Calculated properties

MnFe<sub>2</sub>Zn in P4/mmm, #123
functional: DFT-r2SCAN
V/N: 12.8 Å^3/atom

Zn3HfS5 in P-6m2
functional: r2SCAN+rVV10
V/N: 21.2 Å^3/atom

SrZnSn<sub>5</sub> in Pbam, #55
functional: DFT-r2SCAN
V/N: 30.8 Å^3/atom

MnAlZrO5 in Cc
functional: r2SCAN+U
calculated density: 4.87 g cm⁻³
energy relative to competing phases: 161 meV per atom

AgS in Cmce, #64
functional: r2SCAN+rVV10
formation enthalpy: -0.04 eV atom⁻¹

Fe<sub>13</sub>Ni<sub>3</sub> in Amm2, #38
functional: DFT-r2SCAN
formation enthalpy: -0.04 eV atom⁻¹

GdGaO<sub>2</sub> in R-3m, #166
functional: DFT-r2SCAN
formation enthalpy: -2.69 eV atom⁻¹

Ti<sub>15</sub>VO<sub>24</sub> in P1, #1
functional: r2SCAN+U
B<sub>0</sub>: 194 GPa

Hf4Fe7Co in P-3m1
functional: r2SCAN with spin-orbit coupling, self-consistent
K (self-consistent r2SCAN+SOC): 1.94 MJ/m³
self-consistent r2SCAN magnetic anisotropy energy per magnetic atom: 0.262 meV

NiOsO4 in I41md
functional: r2SCAN+U
calculated energy band gap: 0.00 eV

VSbF<sub>8</sub> in P1, #1
functional: r2SCAN+rVV10
max. atomic moment: 0.74 Bohr magnetons
magnetic polarization J: 0.00 T
FM stabilisation energy against the most favourable competing order: -4 meV per magnetic atom

ordered ScSn<sub>0.5</sub>Si<sub>0.5</sub>Se<sub>3</sub> in P6<sub>3</sub>/mcm, #193
functional: r2SCAN+rVV10
calculated density: 4.44 g cm⁻³
energy relative to competing phases: 135 meV per atom
atomisation energy per atom: 4.39 eV atom⁻¹

marcasite-type osmium diphosphide
functional: r2SCAN+rVV10
calculated density: 9.50 g cm⁻³
energy relative to competing phases: -130 meV per atom
atomisation energy per atom: 5.84 eV atom⁻¹
experiment: density 9.541 g/cm³ (x-ray)

SiAs<sub>2</sub>S<sub>5</sub> in P2<sub>1</sub>2<sub>1</sub>2<sub>1</sub>, #19
functional: r2SCAN+rVV10
magnetization M: 0.00 μB per atom

Ti<sub>2</sub>TcO<sub>6</sub> in P-31m, #162
functional: DFT-r2SCAN
calculated density: 5.15 g cm⁻³
energy relative to competing phases: 69 meV per atom
atomisation energy per atom: 6.33 eV atom⁻¹

NaMn<sub>2</sub>PtAs in P4/nmm, #129
functional: DFT-r2SCAN
B<sub>0</sub>: 54 GPa